DFT results

When the etch step (*O)2SiF(OH) + H2O(g) → (*O)SiF(OH)2 + *OH (H2O breaking the Si-O back bond) on amorphous SiO2 with 4.1 OH per nm² (at a site where one Si atom starts bonded to F at 1.59, O at 1.59, O at 1.61, O at 1.63 Å, 1.45 nm² cell) is calculated with transition-state theory on ωB97M-V//r2SCAN+rVV10 (remark: r2SCAN+rVV10 missed its lab check on barriers; one patch of a glass that a learned potential made; one site of one small amorphous model; the reference surface relaxed to a lower form; the surface is metastable, as it has a lower form), the log10 of the rate per vacant site in s⁻¹ for barrier crossing from the gas phase, 1 Torr and 250 °C is -5.2, the log10 of the rate per vacant site in s⁻¹ for barrier crossing from the gas phase, 1 Torr and 600 °C is -2.3, the common logarithm of the elementary-step rate constant in s⁻¹ at 25 °C, referenced to the adsorbed state is -12.1, the common logarithm of the elementary-step rate constant in s⁻¹ at 250 °C, referenced to the adsorbed state is -1.8 and the common logarithm of the elementary-step rate constant in s⁻¹ at 600 °C, referenced to the adsorbed state is 3.7.